Compound & Symmetry & System & Functional & Remark & Result \\
\hline
NiCuYB2C & I-4m2, No. 119 & - & DFT-PBEsol & - & N(E) within ~0.2 eV of EF 0.480 states/eV per atom; GH 79.00 GPa; Hill-averaged Young's modulus 207.0 GPa; elastic stiffness constant C11 276.8 GPa; elastic stiffness constant C12 154.8 GPa; elastic stiffness constant C13 118.4 GPa \\
bcc Ca & - & - & PET-OMAD-S (machine-learned potential) & - & E − E_fcc 8.00 meV per atom \\
Ta2ZrWC3 & R3m & - & DFT (r2SCAN) & - & formation energy -0.59 eV per atom \\
ScPtNiSn & F-43m & - & PET-OMat-S (machine-learned potential) & - & incompressibility 133 GPa \\
Si2CGe & P6_3mc, No. 186 & - & DFT (r2SCAN) & - & N(E) within ~0.2 eV of EF 0.145 states/eV per atom \\
Y3PS2 & Immm, No. 71 & - & hybrid DFT (HSE06) & - & volume per atom 21.5 Å³/atom \\
Cu2Sb-type MnAlGe & P4/nmm & at 15 GPa & DFT (r2SCAN) & without LO-TO splitting & highest-frequency Γ mode without LO–TO splitting 392 cm^-1 \\
SnInAlSrO6 & R3, No. 146 & - & r²SCAN+D3(BJ) & - & CBM effective mass 0.37 m_e \\